Task: estimate the transition-state theory on ωB97M-V//r2SCAN+rVV10 result for HfI4 adsorbed on a full inhibitor layer of butylphosphonic acid (bound by BuPO3H2 + OH* → PC4H10O3* + H2O; 3.4 per nm²), less one molecule per cell, on amorphous SiO2 with 4.1 OH per nm² (1.45 nm² cell) (remark: not checked against measurements; one patch of a glass that a learned potential made; the slab has a lower form; with estimated vibrations).
Answer: E_a(molecular desorption, 250 °C) in the Arrhenius rate law 2.67 eV, log10 of the rate coefficient for molecular desorption in s⁻¹ at 150 °C -13.9, log10 of the rate coefficient for molecular desorption in s⁻¹ at 250 °C -7.8 and log10 of the rate coefficient for molecular desorption in s⁻¹ at 350 °C -3.7

Q: What does transition-state theory on rev-vdW-DF2//r2SCAN+rVV10 give for (3-aminopropyl)triethoxysilane adsorbed on clean TiN(100) (slab cell with a surface area of 1.16 nm²) (remark: not checked against measurements; crowded by its periodic images)?
A: The E_a(molecular desorption, 250 °C) in the Arrhenius rate law is 2.45 eV, the log10 of the rate coefficient for molecular desorption in s⁻¹ at 150 °C is -6.4, the log10 of the rate coefficient for molecular desorption in s⁻¹ at 250 °C is -0.8, the log10 of the rate coefficient for molecular desorption in s⁻¹ at 350 °C is 3.0 and the log10 of the rate coefficient for molecular desorption in s⁻¹ at 450 °C is 5.7.